| Formula | Symmetry | Case | Method | Remark | WF [eV] |
|---|---|---|---|---|---|
| ruthenium monoboride(10-10) surface | P6₃/mmc, No. 194 | 9.8 Å film | r2SCAN meta-GGA | - | 5.08 |
| HfZr2NbN4 | R3m | (11-20) surface, 7.9 Å film | r2SCAN meta-GGA | - | 3.24 |
| Sc6PAs5 | C2/m | (010) surface, 17.1 Å film | DFT-LDA | - | 4.42 |
| scandium titanium nitride (Sc₄TiN₅) | I4/mmm, No. 139 | (110) surface plane, 8.8 Å film | HSE06 hybrid DFT | doubtful | 2.30 |
| MnPt₂Al intermetallic | P4/mmm, No. 123 | (110) surface plane, 4.0 Å film | r2SCAN meta-GGA | not the ground state | 4.72 |
| NbRh intermetallic | - | (001)-oriented film, about 11 Å thick, with V for the outermost Nb | HSE06 hybrid DFT | doubtful | 4.14 |
| Ti2V2C3 | C2/m | (010) surface, 7.5 Å film | GGA-PBEsol | - | 3.47 |
| MgScGa | P-62m | (10-10) surface, 18.1 Å film | GGA-PBEsol | - | 3.56 |
| lanthanum zirconium palladium antimonide (LaZrPd₂Sb₂) | - | (11-20)-oriented film, about 9 Å thick (on the ordered crystal's own axes) | HSE06 hybrid DFT | - | 3.65 |
| Sc2CuSe | Cmcm | (110) surface, 10.8 Å film | HISS | - | 3.01 |
| Au6Ag2Ge | Cmmm | (010) surface, 7.0 Å film | HISS | - | 4.88 |
| Sr₂AgAl intermetallic | P2₁/m, No. 11 | (010) surface plane, 11.6 Å film | r2SCAN meta-GGA | - | 2.73 |
| V₆Mo₂Mn intermetallic | C2/m, No. 12 | (001) surface plane, 18.9 Å film | MS1 | - | 3.53 |
| Zr4AlC2Sb | P-6m2 | (11-20) surface, 8.3 Å film | DFT-LDA | - | 3.68 |
| MgLaAu₂Zn₂ intermetallic | P-3m1, No. 164 | (11-20) surface plane, 6.7 Å film | vdW-DF3-opt1 | - | 4.07 |
| thallium nickel oxide (TlNi₃O₆) | C2/m, No. 12 | (100) surface plane, 9.4 Å film | GAM | - | 6.18 |